Simulation summary

Formula & Symmetry & System & Functional & Result & experiment \\
\hline
zinc-blende beryllium monosulfide & F-43m & - & PBEsol+SOC & calculated bandgap energy 2.87 eV & band gap 5.5 eV \\
rock-salt strontium monotelluride & - & +2.4% equibiaxial strain in (110), other strain components zero & WC & hole eff. mass (directional harmonic avg.) 0.340 m0 & - \\